Calculated properties

1. Cu(001) on an AlN(11−20) substrate: r2SCAN+rVV10 (remark: this method failed its lab check) work of separation 1.83 J/m², work of adhesion (at most twice the metal's surface energy) 1.83 J/m², contact angle 95 degrees
2. Lu3Si5 deposited on Si(110): r2SCAN with HSE06 band edges (remark: this method failed its lab check) electron barrier 0.75 eV, hole barrier 0.37 eV
3. Ir on amorphous SiO2: r2SCAN (remark: a learned potential made the glass) effective work function 4.882 eV, work function of the parted electrode 5.227 eV, unrelaxed work of separation 0.591 J/m²
4. Nb(110) on an YF3(010) substrate: r2SCAN+rVV10 (remark: this method failed a lab check: a work of adhesion's change between two substrates) work of separation 0.70 J/m², work of adhesion (at most twice the metal's surface energy) 0.70 J/m², contact angle 136 degrees
5. Pd(001) on LaInO3(100) (orthorhombic perovskite structure): r2SCAN+rVV10 (remark: this method failed a lab check: a work of adhesion's change between two substrates) work of separation 1.70 J/m², work of adhesion (at most twice the metal's surface energy) 1.70 J/m², contact angle 101 degrees
6. GaSb/In0.0625Al0.9375Sb on GaSb(001): HSE06 + spin-orbit coupling electron barrier from the first layer into the second 0.424 eV, hole barrier from the first layer into the second 0.389 eV, calculated first layer's gap 0.589 eV, calculated second layer's gap 1.402 eV
7. I-42d AgInSe2(110) on P-4m2 AlInAs2(100) [zincblende (110)]: HSE06 (remark: not checked against measurements) valence offset (film less substrate) -0.56 eV, conduction offset (film less substrate) -1.09 eV
8. AgTaO3/LaGaO3 on LaGaO3(001): a dielectric-dependent hybrid + spin-orbit coupling (remark: this method failed a lab check: barrier for electrons) electron barrier from the first layer into the second 1.854 eV
9. ZrIr3 on AlN(10-10): r2SCAN with HSE06 band edges (remark: this method failed its lab check) electron barrier 3.03 eV, hole barrier 2.58 eV
10. cubic TiC(100) grown on cubic Au(100): r2SCAN+rVV10 work of separation 1.95 J/m², shortest distance across 2.21 Å, contact potential -0.49 eV
11. tetragonal AgInSe2(110) grown on orthorhombic DyCl3(010): r2SCAN+rVV10 work of separation 0.17 J/m², shortest distance across 3.46 Å, interface dipole 0.13 eV
12. monoclinic XeF4(11-1) grown on monoclinic MgWO4(11-1): r2SCAN+rVV10 work of separation 0.42 J/m², shortest distance across 2.08 Å, interface dipole -0.67 eV
13. LaPd3 on diamond(001): r2SCAN interface energy 4.15 J/m²
14. tetragonal CdSnAs2(110) grown on tetragonal AgInSe2(110): r2SCAN+rVV10 work of separation 1.13 J/m², shortest distance across 2.54 Å, interface dipole -0.30 eV
15. Fm-3m Mg2Si(111) on R-3m SnSb2Te4(0001): r2SCAN+rVV10 work of separation 0.58 J/m², shortest distance across 2.92 Å, interface dipole -1.21 eV
16. Y5Si3 deposited on Si(001), with C segregated at the interface: r2SCAN with HSE06 band edges (remark: this method failed its lab check) electron barrier 0.10 eV, hole barrier 1.02 eV
17. Fm-3m NbN(100) on F-43m CdSe(100): r2SCAN+rVV10 with HSE06 band edges (remark: this method failed a lab check: a barrier's change between two metals on one substrate) electron barrier -0.30 eV, hole barrier 1.69 eV
18. cubic ScRh3(100) grown on tetragonal MgSiAs2(001): r2SCAN+rVV10 shortest distance across 2.27 Å, interface dipole 0.11 eV
19. ScAu deposited on GaN(0001): r2SCAN with HSE06 band edges (remark: this method failed its lab check) electron barrier 1.01 eV, hole barrier 2.14 eV
20. CoSi2 deposited on Si(001), with N segregated at the interface: r2SCAN interface energy 0.98 J/m²
21. cubic NaCl(100)/cubic MgSe(100) interface: r2SCAN+rVV10 with HSE06 band edges valence offset (film less substrate) -3.59 eV, conduction offset (film less substrate) 0.56 eV
22. cubic Rh2P(110) on top of orthorhombic Ca2GeO4(010): r2SCAN+rVV10 with HSE06 band edges (remark: this method failed a lab check: a barrier's change between two metals on one substrate) electron barrier 1.88 eV, hole barrier 3.58 eV
23. In0.8125Al0.1875P0.875Sb0.125/InP on InP(110): HSE06 + spin-orbit coupling electron barrier from the first layer into the second -0.127 eV, hole barrier from the first layer into the second 0.212 eV, calculated first layer's gap 1.300 eV, calculated second layer's gap 1.384 eV
24. cubic Mo(110) grown on orthorhombic Y3Ge4(001): r2SCAN+rVV10 work of separation 3.27 J/m², shortest distance across 2.48 Å, contact potential 0.23 eV